DFT results

When Cs2Ba5Nb6O21 (cesium barium niobium oxide) (R-3m, No. 166) is calculated with r2SCAN, the heat of formation is -3.0 eV atom⁻¹.